[r²SCAN+U] monoclinic VO in Cm: net moment = 0.0 μB per atom
[r²SCAN+rVV10] Mn2NiN in I4/mmm: net moment = 0.0 μB per atom
[r2SCAN] NiPS3 in C2/m: net moment = 0.0 μB per atom
[PBE] tetragonal NaInTe2 in I-42d: net moment = 0.0 μB per atom
[r2SCAN] trigonal Ba2Be4Al2O9 in P3: net moment = 0.0 μB per atom
[r2SCAN] trigonal Rh2Al3 in P-3m1: net moment = 0.0 μB per atom
[r²SCAN+rVV10] Ba2Pd4GaSn in P-3m1: net moment = 0.0 μB per atom
[r2SCAN] Ca2AuAs in Fm-3m: net moment = 0.0 μB per atom
[r²SCAN+U] monoclinic Sr2MnTeO6 in C2/m: net moment = 0.0 μB per atom
[r2SCAN] trigonal NiInGaS4 in P3m1 (remark: the magnetic order is undecided): net moment = 0.0 μB per atom
[r2SCAN] orthorhombic YIr3Si2 in Imma: net moment = 0.0 μB per atom
[r²SCAN+U+rVV10] monoclinic MgMnWBr7 in P2/c: net moment = 0.0 μB per atom
[r2SCAN] monoclinic LaThTaO6 in C2: net moment = 0.0 μB per atom
[r²SCAN+rVV10] monoclinic ZnBe3ReN5 in P21: net moment = 0.0 μB per atom
[r²SCAN+U+rVV10] monoclinic MoSiI2Br5 in P21: net moment = 0.0 μB per atom
[r2SCAN] Ti2Mn4Au3 in P4/nmm: net moment = 0.0 μB per atom
[r2SCAN] monoclinic GdBi2 in C2/m: net moment = 0.0 μB per atom
[r2SCAN] tetragonal LiFeTe2 in I-42d: net moment = 0.0 μB per atom
[r²SCAN+rVV10] rhombohedral PbC6Cl2 in R-3m: net moment = 0.0 μB per atom
[r2SCAN] tetragonal Ni2Pd2Be in I4/mmm: net moment = 0.0 μB per atom
[vdW-DF-cx] tetragonal TlBr2 in I-42m: net moment = 0.0 μB per atom
[r2SCAN] tetragonal K2InAlSe4 in I-4: net moment = 0.0 μB per atom
[PBE] rhombohedral TlAsF6 in R-3m: net moment = 0.0 μB per atom
[r2SCAN] tetragonal CeNi2B2C in I4/mmm: net moment = 0.1 μB per atom